Computed values

We ran HSE06 hybrid DFT on SeF4 (P212121) and found that its theoretical band gap is 6.10 eV. We ran Boltzmann equation in PET-MAD, on a structure that the potential relaxed and DFT didn't on Ga4Al2O9 (C2/m) (temperature: 300) and found that its average lattice thermal conductivity at 300 K from the Boltzmann transport equation with a machine-learned potential is 14.48 W/m·K, its average lattice thermal conductivity without isotope scattering at 300 K from the Boltzmann transport equation with a machine-learned interatomic potential is 14.63 W/m·K, its mode-averaged relative phonon linewidth ⟨Γ/ω⟩ (MLFF + BTE, 300 K) is 1.08 %, its κC/(κP + κC) at 300 K (phonon BTE, ML potential) is 3.55 %, its τ_4ph⁻¹/τ_tot⁻¹ for heat-carrying phonons at T = 300 K (machine-learned potential, Boltzmann equation) is 3.9 % and its phonon mean free path at 50% cumulative lattice thermal conductivity at 300 K (BTE, machine-learning potential) is 81.4 nm.